Q: What does RPBE give for Fe on Ti's site in TiSi2 (space group Fddd) (with a the shortest axis and c the longest) (remark: it's magnetic in only some functionals)?
A: The on-site magnetic moment of the Fe point defect, component along the net moment of the supercell is 0.00 Bohr magnetons.

Q: What does HSE06 on r2SCAN+rVV10 geometries give for t-phase Hf0.5Zr0.5O2 (space group P42/nmc) with 6.25 cation% Ti (epitaxially strained to the (111) plane of the polar phase at -1% biaxial strain, in its own lowest-energy orientation, single Hf15Zr15Ti2O64 SQS) (remark: the same calculation in r2SCAN+rVV10 missed its lab check; the tetragonal cell is distorted, and is tetragonal only on average)?
A: The energy relative to the polar o-phase (Pca2_1) film is 18.9 meV per formula unit.

Task: estimate the r2SCAN+rVV10 result for the O3/cubic TaN(100) adsorption system (bare surface, distorted) (adsorbed as the whole molecule, 0.65 per square nanometre) (remark: the thin slab distorts; the surface is metastable, as it has a lower form; at best metastable, as a reacted form is lower in r2SCAN+rVV10).
Answer: net Bader charge of the adsorbate -1.28 e and ΔΦ 0.59 eV

Q: What does harmonic transition-state theory on RPBE//rev-vdW-DF2 give for dissociation of adsorbed SiCl3N(CH3)2 into SiCl2N(CH3)2* and Cl* on Si-terminated NbSi2(10-12)?
A: The log10 of the reverse rate constant in s⁻¹ at 300 °C, per site at unit coverages is -4.8 and the log10 of the fraction of gas-phase collisions with the surface that lead to reaction at 300 °C is -18.0.

Q: What does B3LYP-D4/C-PCM with no outer waters give for the monocation [Cu(C4H13N3)(H2O)]⁺ in water solution (roughly tetrahedral, singlet, ligand bound by 3 amine N; ligand, in any protonation state: diethylenetriamine)?
A: The r(O–H) for the most positive H is 0.970 Å, the E_ZPE is 557.6 kJ mol⁻¹ and the CN of Cu is 4.

Q: What does r2SCAN+rVV10 give for a shorted FeCAP made of (001)-oriented Pca21 Hf0.5Zr0.5O2 and W(110) electrodes (8 cation planes thick, ordered alloy, bcc W strained to fit the film, abrupt single-domain model, polarization counted from cubic fluorite, with Nb in place of all the outermost cations and 1/2 O added for each outermost cation at its top interface, polarized away from the top interface, at the interface that the polarization points away from) (remark: not checked against measurements)?
A: The areal density of O(film)–W(electrode) contacts is 24.0 per nm², the shortest distance from a film oxygen atom to an electrode tungsten atom is 2.00 Å, the average contact length d_avg from oxygen in the film to tungsten in the electrode is 2.15 Å, the areal density of Nb(film)–W(electrode) contacts is 22.7 per nm², the shortest distance from a film niobium atom to an electrode tungsten atom is 2.68 Å and the average contact length d_avg from niobium in the film to tungsten in the electrode is 3.27 Å.

Task: estimate the r2SCAN+rVV10 result for a loss peak (mostly the scissor of NH2 bonded to Si) in the infrared difference spectrum (after less before, reacting groups only, field normal to the surface, 20 cm-1 line width) of the step N-H* + SiMe3Cl → N-SiMe2Cl* + CH4 on β-Si3N4(0001) with 6.0 NH2 and 6.0 NH per nm² (1.5 nm² cell) (remark: not checked against measurements; the product may have lower forms).
Answer: I_IR lost per cell (one line of equal height) 51 km/mol

Q: What does r2SCAN ΔSCF on r2SCAN+rVV10 geometries give for a surface Al atom (bonded to 4 O, and to Si of the adsorbate; 1.6 Å below the adsorbate-free surface's top heavy atom) beside reacted SiCl2 (turned into Cl2HOSi (with OH from the slab, on Al)) on amorphous Al2O3 with 7.2 OH groups/nm² (θ = 0.90 nm⁻²) (remark: its lab check passed, but had no case like this; one small patch, and a learned potential made the glass; the surface is metastable, as it has a lower form; other products may be lower)?
A: The Al 2p3/2 CLS relative to the substrate component is -0.25 eV, the initial-state part of BE(Al 2p3/2) − BE(substrate Al 2p3/2) is -0.04 eV and the final-state component of the Al 2p3/2 CLS (referenced to the substrate line) is -0.21 eV.